| compound | system | theory | remark | result |
|---|---|---|---|---|
| MoO2F2 + SiH4 → Mo(SiH3O)(OH)F2 (addition, gas phase) | - | ωB97M-V//ωB97X-D3(BJ) | not checked against measurements | enthalpy change from reactants to products at 298 K -55.4 kJ/mol; reaction free energy ΔG at 100 °C and 1 bar -18.1 kJ/mol; reaction free energy ΔG at 200 °C and 1 bar -7.0 kJ/mol; reaction free energy ΔG at 300 °C and 1 bar 3.9 kJ/mol; reaction free energy ΔG at 400 °C and 1 bar 14.8 kJ/mol |
| GaN | Rh_Ga, +2 charge state, 1 × 10²⁰ defects per cm³, excluding scattering by free carriers, isotropic average | PBEsol (partly with r2SCAN force constants) + T-matrix and Boltzmann transport | the same calculation in r2SCAN missed its lab check on dopants that give free carriers; the defect's scattering is probably a little low; from a small supercell, whose images affect the defect strongly | κ_lat at 300 K with boundary scattering (L = 20 nm) 15.3 W m-1 K-1; κ_lat at 300 K with boundary scattering (L = 100 nm) 32.4 W m-1 K-1; κ_lat at 300 K with boundary scattering (L = 1000 nm) 63.9 W m-1 K-1 |
| bare α-Al2O3(0001) | N atom (bonded to 2 N, and to Al of the surface) of intact adsorbed benzotriazole, coverage 0.73 per nm² | r2SCAN ΔSCF on r2SCAN+rVV10 geometries | its lab check passed, but had no case like this | N 1s binding energy (referenced to the vacuum level of the adsorbate-free surface, calibrated to one measured line) 406.32 eV |
| gaseous Ta(NtBu)(NH2) | name: amido(tert-butylimido)tantalum | B2GP-PLYP-D3(BJ)//ωB97X-D3(BJ) | spin-contaminated | singlet-to-triplet electronic energy change 0.38 eV |
| gaseous AsPhCl2 | name: dichloro(phenyl)arsine | ωB97M-V//ωB97X-D3(BJ) | not checked against measurements | vertical IE 9.49 eV; adiabatic ionisation potential (AIP) 9.07 eV; vertical electron affinity 0.10 eV; electron affinity (adiabatic) 1.56 eV; negative-ion vertical detachment energy 3.57 eV |
| a-InGaZnO (In:Ga:Zn = 1:1:4) | Zn atom (bonded to 4 O and 1 H; to 4 O without the defect; 2.23 Å from the defect) at an O vacancy holding one H (charge -1; as H on metal; the missing O was bonded to 1 In and 3 Zn; nearest metals Zn at 1.6 Å, Zn at 1.8 Å, In at 2.0 Å, Zn at 2.1 Å and Zn at 3.5 Å) | r²SCAN | not checked against measurements; a learned potential made the glass; it may ionize in a larger cell; metals trap two of the electrons, and in HSE06 such forms are almost never as stable as charge +1; without the cell's charged background, about 0.2 eV higher per unit of positive charge; with the core hole its sign may differ | Zn 1s BE shift (initial state only) vs. mean Zn BE of the defect-free film 0.41 eV; initial-state Zn 1s core-level binding energy shift relative to the same atom in the defect-free structure -0.03 eV |
| interstitial H in amorphous In-Zn-O with an In/Zn atomic ratio of 1/1 | model 1 (162 atoms/cell) | HSE06 (relaxed in HSE06) | a learned potential made the glass; not checked against measurements; the RPA puts such levels lower in energy | charge transition level ε(+1/-1) below the CBM using the lowest-energy site of each charge state (-1 state restricted to the hydride) -1.00 eV; E_CBM − ε(+1/-1), each charge state in its own ground-state site -0.37 eV |
| amorphous gallium-zinc oxide (2:1 Ga:Zn) | Ga atom (neighbours O at 1.84, 1.85 and 1.90 Å; H at 1.63 Å; nearest metal Ga at 3.12 Å; 1.63 Å from the defect) at an O vacancy holding one H (charge 0; as H on metal; the missing O was bonded to 3 Ga; nearest metals Ga at 1.6 Å, Ga at 1.9 Å, Ga at 2.1 Å, Ga at 3.6 Å and Ga at 3.6 Å) | HSE06 on r2SCAN geometries | a learned potential made the glass; this form is never the stable one in HSE06 | l = 0 component of the spin population in the atom's PAW augmentation sphere 0.031 electrons; p-electron spin moment of the atom within its PAW sphere 0.039 electrons; on-site d spin population (PAW sphere) 0.008 electrons |
| amorphous Si3N4, surface groups: 4.3 NH2/nm² + 4.3 NH/nm² | reaction Zr(NMe2)4 → ZrC8H24N4* (in which the surface's N-Si bond parts; Zr(NMe2)4 = tetrakis(dimethylamido)zirconium), supercell area of 1.16 nm² | r2SCAN+rVV10 | one patch of a glass that a learned potential made; the slab has a lower form | dTS(N–Si) of the bond formed in the reaction 2.49 angstrom; N–Si separation at the saddle point for the bond that breaks 2.26 angstrom; lower bound on ν_imag of the transition state 220 cm-1 |
| adsorbed Cl on the (2×1)-reconstructed Ge(100) surface with each dimer atom capped by one H | θ = 0.78 nm⁻² | HSE06-D3//r2SCAN+rVV10 | not checked against measurements; the program warned about an electronic state; a self-trapped state could be lower; the gap nearly closes, so it's sensitive to the cell and method | adsorption energy, defined as E(adsorbate/surface) − E(surface) − E(free adsorbate) -1.53 eV; E(adsorbate/surface) − E(surface) − ½E(Cl2) -0.21 eV |
| C at the symmetric Σ17 [001] tilt grain boundary with (530) boundary plane in bcc Mo | 0.87 nm² per solute atom | GGA-PBEsol | the same calculation in r2SCAN missed its lab check | segregation energy at the most stable site, relative to an interstitial site in bulk Mo (negative = favorable segregation) -2.22 eV |
| clean (111) surface of copper | RuO4 adsorbed on a full inhibitor layer of hexanethiol (bound by HexSH → C6H13S* + ½ H2; 6.1 per nm²), supercell area of 1.48 nm² | r2SCAN+rVV10 | not checked against measurements; the adsorbed precursor has a lower state, perhaps behind a barrier | molecular E_ads, negative for exothermic adsorption -0.80 eV |